Formula; System; Functional; N(E) within ~0.4 eV of E_F [states/eV per atom]
NbSSe; Br substituting for Se in a sheet, 8.33% Br; DFT-PBE; 0.605